When the (010) surface of RuBiAs (P21/c) (6.4 Å film) is calculated with r2SCAN+SOC, the near-Fermi-level density of states (DOS, window half-width ≈ 0.2 eV) is 0.567 states/eV per atom.
We ran HISS on the (100) surface of Hf₂N₆YZr₃ (C2/m) (6.9 Å thick film) and found that its near-Fermi-level density of states (DOS, window half-width ≈ 0.2 eV) is 0.192 states/eV per atom.
We ran DFT-PBEsol on the (100) surface of Ge₂Rh₂Sm (I4/mmm) (4.1 Å thick film) and found that its near-Fermi-level density of states (DOS, window half-width ≈ 0.2 eV) is 2.279 states/eV per atom, its near-EF spin polarization is 77.45 % and its maximum local spin moment is 5.612 μB.
When a (010) film of Ba₃Cu₂O₅ (film thickness ~8 Å, plane indexed on the ordered lattice) is calculated with DFT-r2SCAN, the near-Fermi-level density of states (DOS, window half-width ≈ 0.2 eV) is 0.695 states/eV per atom.